According to r2SCAN ΔSCF on r2SCAN+rVV10 geometries, a C atom (bonded to 2 H, C and Al; one of 2 alike) of intact adsorbed AlEt3 on bare (101̄0) face of AlN (adsorbed at an areal density of 1.08/nm²) (remark: its lab check passed, but had no case like this; partly dissociated, with a bond stretched by over 18%; at best metastable, as a reacted form is lower) has a C 1s binding energy (referenced to the vacuum level of the adsorbate-free surface, calibrated to one measured line) of 288.58 eV.

According to r2SCAN with HSE06 band edges, a substitutional cerium impurity at the aluminum site in ordered Ga₀.₇₅Al₀.₂₅P (P4̄3m) (ordered alloy, under the most favorable growth conditions for the defect, Δμ_Ce = -3.47 eV and Δμ_Al = -1.4 eV relative to the elemental phases) (remark: not checked against measurements) has an energy of formation for net charge +1 with the electron chemical potential at the VBM of 2.61 eV, an energy of formation for net charge 0 with the electron chemical potential at the VBM of 3.17 eV and a midgap formation energy of 3.17 eV.

At the r2SCAN+rVV10 level, the band of the O-H stretch of hydrogen-bonded OH bonded to Si (one mode per cell) at the reacting site after the step O-HfCl3* + MeNH2 → O-HfCl2(NHMe)* + HCl (earlier: HfCl4 binds at O-H and loses Cl as HCl) on (101)-oriented alpha-cristobalite SiO₂ with 4.9 Q3 Si-OH surface sites per nm² (lateral cell size 1.6 nm²) (remark: such values missed their lab check in r2SCAN+rVV10; the product may have lower forms) shows a wave number (harmonic) of 3091 cm⁻¹ and a harmonic frequency with H replaced by D of 2260 cm⁻¹.

According to HSE, a substitutional gallium impurity at the aluminum site complexed with a substitutional carbon impurity at the aluminum site in α-Al₂O₃ (R3̄c) (charge +3, spin 1, about C1 symmetry, nucleus: O with 3 Al at 1.84 to 2.03 Å, 2.81 Å from the atom with the most spin) has an isotropic part of the ¹⁷O hyperfine tensor of -25.0 MHz, an A_dip(¹⁷O) (A∥ = A_iso + 2A_dip) of -56.3 MHz, an electric quadrupole interaction constant eQV_zz/h of O-17 of -11.5 MHz, an asymmetry parameter of the electric-field-gradient (EFG) tensor of 0.26, a net unpaired spin inside the atomic Voronoi polyhedron of 0.715 electrons and a site-projected net spin of s character (PAW sphere) of 0.011 electrons.